{"formula": "Zn4MgO5", "sg": "#156", "xc": "r²SCAN", "bulk elastic modulus [GPa]": 145}
{"formula": "Sc2IrGa8", "sg": "P4/mmm", "case": "(101) surface", "xc": "r²SCAN", "surface energy [J m⁻²]": 1.1}